Simulation summary

monoclinic Ga2BP3(010) surface [Cm], film thickness 16.3 Å by LDA (remark: doubtful: it includes the strain energy of another functional's geometry) => specific surface energy 1.06 J/m^2
trigonal Al2B2P3As(11-20) surface [P3m1], film thickness 3.5 Å by r²SCAN => specific surface energy 0.37 J/m^2
tetragonal YRhBi2(100) surface [P4/nmm], film thickness 9.0 Å by PBEsol => specific surface energy 0.82 J/m^2
Y4C2Te [R-3m], (11-20) surface, 9.2 Å film by r²SCAN => specific surface energy 1.11 J/m^2